* tetragonal TaNb₂C₂ (P4/mbm): r²SCAN+SOC atomic volume 12.1 A^3/atom